{"compound": "Nb5C2", "space_group": "C2/c", "method": "r2SCAN", "rigidity modulus [GPa]": 76, "elastic modulus [GPa]": 206}
{"compound": "AuCrO4", "space_group": "P-1", "method": "r2SCAN+U", "rigidity modulus [GPa]": 59, "elastic modulus [GPa]": 152}
{"compound": "Ba2MnTe3", "space_group": "Pnma", "method": "r2SCAN", "rigidity modulus [GPa]": 17, "elastic modulus [GPa]": 44}
{"compound": "Ba3Br4Cl2", "space_group": "P1", "method": "r2SCAN+rVV10", "rigidity modulus [GPa]": 15, "elastic modulus [GPa]": 39}
{"compound": "BaP3", "space_group": "P21/c", "method": "r2SCAN", "rigidity modulus [GPa]": 25, "elastic modulus [GPa]": 62}
{"compound": "Cs2KSbF6", "space_group": "Fm-3m", "method": "r2SCAN", "rigidity modulus [GPa]": 15, "elastic modulus [GPa]": 40}
{"compound": "BaSr3SbAsO", "space_group": "I4mm", "method": "r2SCAN", "rigidity modulus [GPa]": 28, "elastic modulus [GPa]": 70}
{"compound": "TaNbC2", "space_group": "R-3m", "method": "r2SCAN", "rigidity modulus [GPa]": 224, "elastic modulus [GPa]": 547}